Simulation summary

rev-vdW-DF2 predicts that the reaction Me-amd* → CH3NC(CH3)NCH2* + H* on Ru(10-11) (Me-amd: N,N'-dimethylacetamidinate) has a breaking C-H bond distance at the TS of 1.46 Å, an imaginary frequency of the transition state (magnitude, rigid slab) of 885 cm⁻¹, a net Bader charge on the adsorbate in the activated complex of -0.68 e and a ZPVE correction to the forward barrier height of -0.16 eV.